ωB97M-V/SMD//B3LYP-D4 run on the aqueous cleavage of the Si-O bond of SiF3-OSiH3 (a cluster model of SiO2) by HF2⁻, no further explicit waters, etchant at 1 mol/L, associative path (remark: this method missed its lab check; with so few waters the separated reactants lie too high, so the etchant seems too reactive) finished: electronic energy of intermediate 1 (adduct) referenced to the infinitely separated reactants = -85.1 kJ/mol, ZPE-uncorrected electronic energy of TS2 relative to separated reactants, Si-F forming plus H transfer = -18.0 kJ/mol, electronic energy of the adduct intermediate IM2 with respect to the separated reactants = -105.3 kJ/mol, electronic energy of the third saddle point (Si-O breaking) relative to the separated-reactant limit = -87.1 kJ/mol, E_el(product complex) − E_el(separated reactants) = -102.3 kJ/mol